HSE06-D3(BJ)//r2SCAN+rVV10 gives the reaction CH3* + H* → CH4(g) (recombinative desorption) at an adatom and the nearest rest atom (Ge-CH3 and Ge-H) on otherwise clean Ge(111)-2x2 adatom structure (1.66 nm² cell) (remark: not checked against measurements) a ΔE_rxn (separated products) of 0.35 eV, a reaction energy to the adsorbed products, before desorption of 0.22 eV and a desorption energy E_des (gaseous product) of 0.13 eV. HSE06 ΔSCF on r2SCAN+rVV10 geometries gives a Si atom (in H5N2Si; bonded to 2 H and N, and to N of the surface) of the adsorbed product of the step N-SiH2Cl* + N2H4 → N-SiH2(NHNH2)* + HCl (earlier: SiH2Cl2 binds at N-H and loses Cl as HCl) on β-Si3N4(0001) with 6.0 NH2 and 6.0 NH per nm² (coverage 0.67 per nm²) (remark: its lab check passed, but had no case like this; the product may have lower forms) a binding energy Eb of the silicon 2p3/2 level with respect to the vacuum level of the surface without adsorbates (calibrated to one measured line) of 105.26 eV and a ΔBE(Si 2p3/2) vs. the substrate peak of 0.58 eV. r2SCAN+rVV10//rev-vdW-DF2 gives H2 adsorbed on Mo(110) precovered with 1.7 PhMe per nm² (1.75 nm² cell) (remark: the same calculation in rev-vdW-DF2 missed its lab check on clean surfaces; the search may have missed a lower arrangement of the layer) an energy of adsorption (negative = exothermic) of -0.43 eV. optB88-vdW on rev-vdW-DF2 geometries predicts that an ordered monolayer of the alkyne C14H26 (R-C≡CH → RCC* + ½ H2, R = dodecyl) on bare Ta(110) surface (3.72 molecules per nm², 2 per cell) (remark: not checked against measurements) has a monolayer formation energy per molecule from the uncoated substrate and the vapor (negative values favorable) of -5.16 eV. HSE06-D3(BJ)//r2SCAN+rVV10 predicts that the reaction CH3(g) + H* → CH4(g) (abstraction by a radical) at a surface N atom on H-covered AlN(000-1) (H on three top atoms in four, 1.00 nm² cell) (remark: its k-points omit Γ, so the gap may be too wide) has a position of the reacted slab's lowest empty electronic state relative to E_vac after release of any product gas of -3.44 eV. DD-r2SCAN gives a substitutional germanium impurity adjacent to a substitutional nitrogen impurity in diamond (C) (in its lowest form at each charge) a (-1/0) thermodynamic transition level above the valence band edge of 4.57 eV, a pressure derivative of the (0/-1) level position above the valence-band maximum of 4 meV/GPa and a d(EC − ET)/dp, 0/-1 level of 2 meV/GPa. PBEsol on HSE06 geometries predicts that molybdenum incorporated on the indium sublattice adjacent to a vacant indium site in bixbyite In₂O₃ (charge +1, spin 1/2, on the In site with 6 O at a mean 2.18 Å and the In site with 6 O at a mean 2.19 Å, about C1 symmetry, nucleus: Mo with 6 O at 1.75 to 2.20 Å, part of the defect, 5.45 Å from the atom with the most spin) (remark: transition-metal guests' couplings missed their lab check; this charge is never the stable one) has an isotropic hyperfine coupling constant a_iso of ⁹⁵Mo of 0.06 MHz and an anisotropic ⁹⁵Mo hyperfine constant b (A∥ = a + 2b) of -0.02 MHz. r2SCAN meta-GGA predicts that an O atom (bonded to 4 In; 3.87 Å from the defect) at interstitial H (charge +1; as a hydroxyl; nearest metals Zn at 2.4 Å, In at 2.6 Å, In at 2.7 Å, In at 3.0 Å and In at 3.1 Å) in non-crystalline In-Zn oxide of metal composition In:Zn = 5:1 (remark: not checked against measurements; a learned potential made the glass; without the cell's charged background, about 0.2 eV higher per unit of positive charge; with the core hole its sign may differ) has an O 1s binding energy shift in the initial-state approximation, relative to the O mean in the pristine film of -0.20 eV and an initial-state O 1s core-level binding energy shift relative to the same atom in the defect-free structure of 0.11 eV.